Computed values

DD-r²SCAN gives Mg on Hf's site next to Y on Hf's site in monoclinic HfO2 (P21/c) (in its lowest form at each charge) (remark: the supercell may bias an open shell's anisotropy; not checked against measurements) a lowest eigenvalue of the elastic dipole tensor in charge state 0 (positive for lattice expansion) of 4.0 eV, a P<sub>2</sub> (q = 0), elastic dipole tensor eigenvalue with P<sub>1</sub> ≤ P<sub>2</sub> ≤ P<sub>3</sub> (positive for expansion) of 8.2 eV and an elastic dipole tensor, max. principal value (q = 0, > 0 for expansion) of 15.2 eV. HSE06 on r²SCAN geometries predicts that a Ga atom (bonded to 4 O; to 5 O without the defect; 2.07 Å from the defect) at an O vacancy holding one H (charge -1; as H on metal; the missing O was bonded to 3 In and 1 Ga; nearest metals In at 1.9 Å, Ga at 2.1 Å, In at 2.1 Å, In at 2.6 Å and In at 3.3 Å) in amorphous In-Ga oxide (In:Ga = 2:1) (remark: such values missed their lab check; a learned potential made the glass; the structure isn't a minimum in HSE06; it may ionize in a larger cell; metals trap two of the electrons, and in HSE06 such forms are almost never as stable as charge +1) has a gallium-71 quadrupolar coupling C_Q of 20.5 MHz. r²SCAN+rVV10 gives the ligand transfer F* + BCl3 → Cl* + BFCl2, which hands Cl to a top Ga atom (originally bonded to 3 F and 2 O) on fluorinated β-Ga<sub>2</sub>O<sub>3</sub>(010) with 11.6 F/nm² (periodic surface cell, 1.37 nm² in area) (remark: the surface is metastable, as it has a lower form) a ΔZPE_ads (before reaction) of 0.04 eV. HSE06 on r²SCAN geometries predicts that an In atom (bonded to 4 O; 3.77 Å from the defect) at interstitial H (charge +1; as a hydroxyl; nearest metals Zn at 2.3 Å, In at 2.4 Å, In at 2.4 Å, In at 2.6 Å and In at 3.7 Å) in amorphous In-Zn oxide (In:Zn = 5:1) (remark: such values missed their lab check, which had only other elements; a learned potential made the glass) has a ¹¹⁵In nuclear quadrupole coupling constant (C_Q) of 194 MHz. HSE06 on r²SCAN geometries predicts that Ni on Ga's site at the perfect screw dislocation in GaAs (F-43m) (Burgers vector 1/2⟨110⟩, line along ⟨110⟩, core structure: glide set, reconstructed with a double period, one defect per 16.0 Å of line) (remark: the same calculation in r2SCAN missed its lab check in Si) has a defect–dislocation binding energy for q = -1, positive for attraction of 0.51 eV and a defect–dislocation binding energy for q = 0, positive for attraction of 0.60 eV. r²SCAN with half a core hole predicts that an O atom (neighbours Ga at 1.85 Å (which has 4 O), Ga at 1.87 Å (4 O), Zn at 1.89 Å (4 O); 3.71 Å from the defect) at an O vacancy (charge 0; the missing O was bonded to 2 Ga and 1 Zn; nearest metals Zn at 1.5 Å, Ga at 1.8 Å, Ga at 2.1 Å, Zn at 3.1 Å and Zn at 3.3 Å) in amorphous phase of In-Ga-Zn-O with 1:1:2 cation stoichiometry (broadening of 1 eV, energy axis shifted so the ZnO peak matches experiment) (remark: not checked against measurements; a learned potential made the glass; includes a lasting rearrangement of the glass) has a σ<sub>peak</sub> (O K-edge absorption, 1st of 3 peaks) of 1.61 Mb, an O K-edge absorption cross section at the 2nd of 3 peaks of 0.58 Mb and an O K-edge XANES intensity at the top of peak 3 of 3 (as a cross section) of 0.56 Mb. r²SCAN+rVV10//rev-vdW-DF2 predicts that the reaction 2 Mo((CH3)3CN)2(N(CH3)2)2(g) + 12 (CH3)3CNH2(g) → Mo2N(s) + 24 CH3CH2CH3(g) + 19/2 N2(g) (remark: this method missed its lab check, putting depositions too far uphill) has a ΔE<sub>el</sub> for the reaction of -4.17 eV, a Gibbs free energy of reaction at 200 °C and 1 bar partial pressure of each gas of -20.10 eV, a Gibbs free energy of reaction at 300 °C and 1 bar partial pressure of each gas of -23.08 eV and a Gibbs free energy of reaction at 400 °C and 1 bar partial pressure of each gas of -26.01 eV. HSE06-D3(BJ) on r²SCAN+rVV10 geometries predicts that a bilayer of GaSe-type Ga2SeTe (Te-Ga-Ga-Se from the bottom) on ZrSe2 midway between AbC AccA and AbC BaaB stacking (anion positions in capital letters, lowest plane first, strained to remove the lattice mismatch) (remark: not checked against measurements; sensitive to the layer spacing, which this method didn't relax) has an energy relative to AbC AccA stacking of 39.63 meV per unit cell. r²SCAN+rVV10 + harmonic transition-state theory on rescaled r²SCAN geometries and vibrations gives migration of the P interstitial in tetragonal niobium trialuminide (No. 139) (along the fastest axis, which lies in the (001) plane, P2 pressure of 1 bar, dilute-solution approximation, ignoring compound phases) (remark: not checked against measurements) a log10 permeability in atoms/(m·s) at 100 °C of -33.2, a log10 permeability in atoms/(m·s) at 400 °C of -10.5 and a log10 permeability in atoms/(m·s) at 800 °C of 0.2. harmonic transition-state theory on r²SCAN+rVV10//rev-vdW-DF2 predicts that the reaction Ni(CH2CHCH2)(Cp)* → Ni(cyclo[CCHCHCHCH])(CH2CHCH2)* + H* on Si-terminated NiSi2(111) precovered with 15.6 Ni per nm² (1.15 nm² cell) (remark: the same calculation in rev-vdW-DF2 missed its lab check on clean surfaces' barriers; may be too fast, as any rise to the separated fragments isn't counted) has a log10 of the forward rate constant in s⁻¹ at 200 °C of 3.5, a log10 of the forward rate constant in s⁻¹ at 300 °C of 5.2, a log10 of the forward rate constant in s⁻¹ at 400 °C of 6.5 and a log10 of the reactive sticking probability at 300 °C of 0.0. r2SCAN predicts that hexagonal zinc oxide (No. 186) (wurtzite phase, under uniaxial tensile stress in the [2-1-13] direction) has a ΔV/V<sub>0</sub> at 20.6% tensile strain of -1.0 %. r2SCAN predicts that an O atom (bonded to 2 Ga and 1 Zn; to 3 Ga and 1 Zn without the defect; 2.73 Å from the defect) at interstitial H (charge -1; as H on metal; nearest metals Ga at 1.6 Å, Ga at 1.6 Å, Ga at 2.9 Å, Ga at 3.0 Å and Ga at 3.3 Å) in amorphous ternary oxide containing gallium and zinc in a mole ratio of 5 to 1 (remark: not checked against measurements; a learned potential made the glass; usually not the lowest form at this charge; without the cell's charged background, about 0.2 eV higher per unit of positive charge; with the core hole its sign may differ) has an initial-state oxygen 1s core-electron binding energy minus its mean value in the film without defects of -0.17 eV and an initial-state O 1s core-level binding energy shift relative to the same atom in the defect-free structure of -0.01 eV. binary-encounter-Bethe (BEB) theory on G0W0 levels//ωB97X-D3(BJ) gives gaseous InMeI2 (name: diiodo(methyl)indium) (remark: this method missed its lab check) a maximum total electron-impact ionization cross section of 18.5 Å². PBE0-D3(BJ)/SMD//B3LYP-D4 with no outer waters predicts that the aqueous conversion of [Cr(SO4)(OH)(H2O)4] (octahedral, quartet, ligand bound by 1 sulfuryl O) to [Cr(SO4)(OH)(H2O)3] (octahedral, quartet, ligand bound by 2 sulfuryl O) (balanced by liquid water; ligand, in any protonation state: sulfate) (remark: not checked against measurements) has a standard Gibbs free energy change at 25 °C of 17.2 kJ mol⁻¹. a mean-field microkinetic model on r²SCAN+rVV10//rev-vdW-DF2 (worse than guessing on published processes) predicts that thermal ALD of W on W(110) from W(C6H6)2, then O2 (doses: 10 Pa for 2 s then 100 Pa for 10 s, with 5 s purges) (remark: this model missed its lab check; the growth of metal is probably false, as such processes give oxides; the model has no sink for the precursor's carbon, so any that stays limits growth; saturation is unsure, as dense layers rebuild the surface; no growth of W, with solid W17O47 favoured; that may be false, as this functional puts deposition too far uphill; the lack of growth may be false, as a ligand can't leave in the model) has a net W gain per ALD cycle at a substrate temperature of 200 °C of 0.00 atoms/nm², a net W gain per ALD cycle at a substrate temperature of 300 °C of 0.00 atoms/nm² and a net W gain per ALD cycle at a substrate temperature of 400 °C of 0.00 atoms/nm². PBEsol on r²SCAN geometries gives Cr on Ta's site in TaN (P-6m2) (remark: not checked against measurements) a heat of solution of chromium (references: bulk Cr and bulk Ta) of 2.05 eV.